We ran optB88-vdW//rev-vdW-DF2 on decomposition of adsorbed Ru(CH3)(CO) to adsorbed Ru(CH3) and adsorbed CO on the Ru(0001) surface (remark: the same calculation in rev-vdW-DF2 missed its lab check) and found that its barrier height from the adsorbed reactant to the transition state is 0.31 eV.
We ran transition-state theory on r²SCAN+rVV10 on the reaction O-[C4H12NSi]* + HfCl4 → O-HfCl3* + [C4H12NSi]Cl at a full inhibitor layer of bis(dimethylamino)dimethylsilane (bound by SiMe2(NMe2)2 + H* → SiC4H12N* + C2H7N; 1.8 per nm²) on amorphous Al2O3 with 7.2 OH per 100 Å² of surface (1.11 nm² cell, gas at 10 Pa) (remark: not checked against measurements; an unconfirmed saddle; one patch of a glass that a learned potential made; the separated products may be too high; the slab has a lower form; with estimated vibrations) and found that its log10(net TOF / s⁻¹) at 150 °C, without competing reactions is -12.3, its log10(net TOF / s⁻¹) at 250 °C, without competing reactions is -8.8 and its log10(net TOF / s⁻¹) at 350 °C, without competing reactions is -7.7.
We ran CCSD(T)//ωB97X-D3(BJ) on the Cl⁻ + NbF2⁺ ion-pair channel of gas-phase NbF2Cl under electron impact (remark: not checked against measurements) and found that its thermodynamic energy threshold E_thr at 0 K is 8.97 eV.
When Fe-doped monoclinic HfO2 (P21/c) with Fe on 12.5% of cation sites and charge-compensating vacancies on 3.12% of O sites (stress-free, one quasi-random Hf28Fe4O62 cell) is calculated with DFT-PBEsol, the direction-averaged clamped-strain static permittivity is 19.2, the smallest principal component of the clamped static dielectric tensor is 16.4, the intermediate principal low-frequency dielectric constant at constant strain, ionic plus electronic is 19.5 and the largest principal static dielectric constant at fixed strain is 21.8.
We ran DFT-r2SCAN on Ni on the Zr site in tetragonal ZrO2 (remark: this charge state isn't settled) and found that its QTAIM charge of the Ni atom with the defect in the -4 charge state is 0.35 e.
We ran DFT-r2SCAN on an O atom (bonded to 2 Ga and 1 Zn; 3.25 Å from the defect) at an O vacancy holding one H (charge -1; as H on metal; the missing O was bonded to 1 In, 1 Ga and 2 Zn; nearest metals Ga at 1.2 Å, Ga at 1.7 Å, Ga at 2.8 Å, Zn at 3.0 Å and In at 3.3 Å) in InGaZnO4 (amorphous, quench rate = 3 K/ps) (remark: not checked against measurements; a learned potential made the glass; it may ionize in a larger cell; metals trap two of the electrons, and in HSE06 such forms are almost never as stable as charge +1; without the cell's charged background, about 0.2 eV higher per unit of positive charge; with the core hole its sign may differ) and found that its O 1s binding energy shift in the initial-state approximation, relative to the O mean in the pristine film is -0.42 eV and its O 1s binding energy shift in the initial-state approximation, relative to the same atom without the defect is -0.45 eV.
We ran LAK on r²SCAN geometries on a Zn atom (bonded to 3 O at 1.85 to 1.98 Å) in a-GaZnO (Ga:Zn = 1:5) (defect-free, quenched sample 2) (remark: such values missed their lab check; a learned potential made the glass) and found that its C_Q(⁶⁷Zn) is 50.1 MHz.
We ran DFT (LDA) on TiO2 in the rutile structure with Ti partially replaced by La and P (1 and 1, respectively, in 8 formula units) (lowest arrangement found, stress-free, space group P1, the ideal rutile cell's axes a ≤ b, single domain at 0 K and fixed strain) (remark: the same calculation in r2SCAN+rVV10 missed its lab check; the rutile cell is partly reconstructed; undoped rutile TiO2 comes out much too soft) and found that its smallest principal static dielectric constant ε_s,min is 13.8, its principal static dielectric constant ε_2 (ε_1 ≤ ε_2 ≤ ε_3) is 25.6 and its ε_static (largest eigenvalue) is 30.0.